At the PET-MAD-S 1.6 (machine-learned potential) level, Zn5S2Se2Te (space group I-4m2) (remark: without LO-TO splitting) shows a top zone-centre optical mode of 302 cm⁻¹.

According to PET-MAD-S 1.6 (machine-learned potential), Cd3ZnS3Se (space group Pm) (remark: without LO-TO splitting) has a top zone-centre optical mode of 304 cm⁻¹.